First-principles data

HSE06 predicts that Na2LiCa6N3Te3 (C2/m) has a ρ_calc of 3.686 g/cm^3, an average nearest-neighbor distance of 2.517 Å, an a of 11.46 Å, a cell parameter along the b axis of 6.850 Å, a c-axis lattice parameter of 8.251 Å and an angle between the a and c axes of the conventional cell of 92.94 deg.

PET-MAD-S 1.6+D3(BJ) (machine-learned potential) predicts that a Ga-on-Si substitution in wurtzite-stannite Cu₂HgSiSe₄ (1/4 substitution) has a substitutional energy of -0.4 eV.

HISS predicts that the (100) surface of AgPS (Pnma) (17.7 Å film) has an E_vac − E_VBM of 5.3 eV.

HSE06 gives SnPb₅SeTeS₄ (Pm) a ρ_calc of 7.184 g/cm^3, an average nearest-neighbor distance of 2.869 Å, an a of 7.618 Å, a cell parameter along the b axis of 4.272 Å, a c-axis lattice parameter of 10.58 Å and an angle between the a and c axes of the conventional cell of 91.09 deg.

r2SCAN+D3(BJ)+SOC gives the (101) face of MgYSc₄ (P4/mmm) (9.6-Å-thick slab) an electronic density of states near the Fermi level (within about 0.2 eV) of 1.628 states/eV per atom.

r²SCAN gives the (101) face of BaMgAsH (P4/nmm) (11.9-Å-thick slab) an E_vac − E_VBM of 4.8 eV.

PET-MAD-S 1.6 (machine-learned potential) gives the (110) surface of ZrNH (F-43m) (8.8 Å film) a surface energy σ of 1.6 J m⁻².

r2SCAN+D4 gives the (010) face of BeHg₄Te₅ (Cm) (6.7-Å-thick slab) a conduction band minimum below the vacuum level of 4.0 eV.

HSEsol predicts that Pd₂Au₂Zn (Fmmm) has a mean atomic volume of 15 Å3/atom.

PBEsol gives the (10-10) surface of AcOH (R-3m) (6.0 Å film) a conduction band minimum below the vacuum level of 2.3 eV.

r²SCAN gives a neutral Ir vacancy defect (site 1 of 2) in Y₅Ir₄Pd (P4/mmm) (vs. pure elements, 40 atoms/cell) a formation enthalpy of 1.4 eV.

MACE-MPA-0 (machine-learned potential) predicts that Mg₃LaY₂Zn₆In₃ (C2) has an aggregate shear-wave velocity VS of 2.359 km/s and an elastic Debye temperature θD of 279.9 K.

MACE-MPA-0 (machine-learned potential) gives a neutral B vacancy defect in neptunium diboride (NpB₂) (P6/mmm) (B-rich limit, 24-atom supercell) a formation enthalpy of 2.6 eV.

r2SCAN+SOC gives the (101) face of scheelite strontium tungstate (4.9-Å-thick slab) a calculated electronic band gap of 5.6 eV.

r²SCAN predicts that the (101̄0) face of RuIr₂Co₂ (P3̄m1) (6.9-Å-thick slab) (remark: doubtful) has an electronic density of states near the Fermi level (within about 0.2 eV) of 0.936 states/eV per atom, a spin polarisation near the Fermi level of -19.00 % and a highest spin moment of any atom of 2.110 μB.

r²SCAN gives a Zr-on-Ti substitution (next to 4 Co, 4 Mo and 6 Ti) in Ti₄MoCo₃ (P4/mmm) (1/16 substitution) an electronic density of states near the Fermi level (within about 0.4 eV) of 0.955 states/eV per atom.

mBEEF gives a (0001) slab of Ca₄Pt₂Pd (around 8 Å in thickness, indices relative to the ordered structure's axes) a calculated electronic band gap of 0.0 eV.

HSEsol gives a Ni-on-Co substitution in InCoSb (F4̄3m) (1/8 substitution) an electronic density of states near the Fermi level (within about 0.4 eV) of 0.397 states/eV per atom.

PBEsol+SOC gives the (010) surface of CoCuInBi (Pmc21) (5.5 Å film) an electronic density of states near the Fermi level (within about 0.2 eV) of 0.698 states/eV per atom, a highest spin moment of any atom of 0.664 μB and a max. abs. orbital moment on a single atom of 0.086 μB.

optB88-vdW gives the (001) face of Y₂Al (Pnma) (4.7-Å-thick slab) (remark: doubtful: it includes the strain energy of another functional's geometry) a surface energy σ of 1.4 J m⁻².

PBEsol gives magnesium acetylide (MgC₂) (C2/m) a calculated electronic band gap of 2.1 eV.

r²SCAN gives Ni₄B₄ClF₁₉ (C2) (remark: not the ground state) an a of 12.66 Å, a cell parameter along the b axis of 7.237 Å and a c-axis lattice parameter of 7.426 Å.

AM05 predicts that a neutral Ni vacancy defect (13-fold site) in Ni₆BSi₂ (P31m) (supercell of 27 atoms) has an electronic density of states near the Fermi level (within about 0.4 eV) of 0.479 states/eV per atom.

HSE06 gives LuHf₂In₅ (Cmmm) a mean atomic volume of 23 Å3/atom.

optPBE-vdW predicts that the (0001) face of MgCoO₃ (R3̄) (4.5-Å-thick slab) has a WF of 4.0 eV.

HISS gives neutral antisite Cu on the Ta sublattice in TaCu₂Zn₃ (P4/mmm) (supercell of 24 atoms) an electronic density of states near the Fermi level (within about 0.4 eV) of 0.272 states/eV per atom.

MACE-MPA-0+D3(BJ) (machine-learned potential) gives a Cl-on-Se substitution (3-fold site) in gallium(III) selenide (Ga₂Se₃) (I4₁md) (1/24 substitution) a substitutional energy of -0.6 eV.

HSE06 gives Ni substituting for Zn in AuZnGe (F-43m) (1 in 8) a substitutional energy of 1.0 eV.

r²SCAN predicts that In₃Ga₃AsSb₅ (P3m1) has a calculated energy separation between the highest filled and lowest empty states of 0.000 eV.

PBEsol predicts that the (010) face of Ba₂BiNbO₆ (C2/m) (12.0-Å-thick slab) has an E_vac − E_VBM of 5.1 eV.

HSE06 gives the (100) face of GaAl₄N₂P₃ (I4̄m2) (7.2-Å-thick slab) an E_vac − E_VBM of 5.1 eV.

PBEsol predicts that a neutral Sn vacancy defect in ScZr₃Sn₂ (P4̄m2) (vs. pure elements, 24 atoms/cell) has a formation enthalpy of 4.0 eV.